DFT results

monoclinic Mo2ReSSe5 in Cm, #8 by HISS -> density of electronic states g(E) within roughly 0.2 eV on either side of the Fermi level 0.381 states/eV per atom
MnFe3Co, (010) film, about 8 Å thick (on the ordered crystal's own axes), with Pt for the outermost Mn by HISS -> density of electronic states g(E) within roughly 0.2 eV on either side of the Fermi level 0.284 states/eV per atom, spin polarization around the Fermi energy -25.36 %, maximum site-projected spin moment 3.764 μB
rhombohedral Ti2Pd2Sn (0001) in R-3m, #166, 4.7 Å film by r2SCAN+D3(BJ)-ATM -> density of electronic states g(E) within roughly 0.2 eV on either side of the Fermi level 0.550 states/eV per atom, spin polarization around the Fermi energy 48.71 %, maximum site-projected spin moment 0.614 μB
tetragonal Ir4Rh5Ni in P4/mmm, #123 by DFT (PBEsol) -> density of electronic states g(E) within roughly 0.2 eV on either side of the Fermi level 1.227 states/eV per atom, polycrystalline shear modulus in the Voigt-Reuss-Hill approximation 188.4 GPa, isotropic Young's modulus in the Voigt–Reuss–Hill (VRH) scheme 472.9 GPa, elastic modulus C11 601.6 GPa, elastic modulus C12 152.0 GPa, elastic modulus C13 230.1 GPa
tetragonal Zr2MoGe2 (100) in P4/mbm, #127, 13.6 Å film by r2SCAN meta-GGA -> density of electronic states g(E) within roughly 0.2 eV on either side of the Fermi level 0.648 states/eV per atom
PtAuAg2 in R-3m, (11-20) surface, 4.2 Å film by r2SCAN meta-GGA (remark: doubtful) -> density of electronic states g(E) within roughly 0.2 eV on either side of the Fermi level 0.547 states/eV per atom
orthorhombic W2PtPd3 (110) in Pmm2, #25, 9.0 Å film by DFT (PBEsol) -> density of electronic states g(E) within roughly 0.2 eV on either side of the Fermi level 0.597 states/eV per atom
hexagonal LuRhSn (10-10) in P-62m, #189, 6.5 Å film by DFT (PBEsol) -> density of electronic states g(E) within roughly 0.2 eV on either side of the Fermi level 0.780 states/eV per atom
orthorhombic NbSi2C3 (100) in Imm2, #44, 9.4 Å film by HSEsol -> density of electronic states g(E) within roughly 0.2 eV on either side of the Fermi level 0.215 states/eV per atom
orthorhombic Au6CuAl2 (001) in Fmmm, #69, 12.4 Å film by HSE06 hybrid DFT (remark: doubtful) -> density of electronic states g(E) within roughly 0.2 eV on either side of the Fermi level 0.278 states/eV per atom
monoclinic W2Pt4Ni3 (100) in C2/m, #12, 8.1 Å film by HSE06 hybrid DFT -> density of electronic states g(E) within roughly 0.2 eV on either side of the Fermi level 0.443 states/eV per atom
Ni8Sn2Sb in Immm, (001) surface, 10.9 Å film by DFT-LDA -> density of electronic states g(E) within roughly 0.2 eV on either side of the Fermi level 0.811 states/eV per atom